- Fe7Ni3 (space group C2/m): DFT (r2SCAN) largest atomic magnetic moment 2.99 Bohr magnetons, μ_0M_s 2.23 T, magnitude of the spin polarization at the Fermi level 60 %, magnetic energy difference ΔE = E_other − EFM (lowest-energy other order) 77 meV per magnetic atom; vs measured: Fe0.7Ni0.3 (alloy, fcc, Fm-3m): saturation moment per atom = 1.16 μB (powder, 5 K, 5 μm single-crystal particles, magnetization curve extrapolation)
- CdAlSbSe (space group R3m): strained cells' stresses (r2SCAN+rVV10) input longitudinal modulus for the AMSET calculation 86 GPa
- Pd3Te (space group I-4): r2SCAN+rVV10 mean atomic volume 17.2 Å³ per atom
- AgCuHgSnTe4 (space group I-4): hybrid DFT (HSE06) magnetic moment per atom 0.00 μB/atom
- Zn2TiO4 (space group C2/m), (100) surface: DFT (r2SCAN) specific surface energy 0.65 J/m²
- Pb3WO6 (space group C2/c): r2SCAN+rVV10 D_calc 9.15 g/cm³, decomposition energy ΔEd (compound minus competing phases) 7 meV/atom, E_coh 5.26 eV/atom
- B2 YAu (space group Pm-3m): r2SCAN+rVV10 bulk modulus B 99 GPa
- Y3Pd2Si3 (space group Cmcm), (0 4 1) face: DFT (r2SCAN) (remark: perhaps lowered by a distortion) specific surface energy 1.33 J/m²